[r²SCAN] Sr2ScReO6 in Fm-3m (remark: doubtful): spin polarisation near the Fermi level = 89.12 %, largest spin moment on one atom = 1.557 μB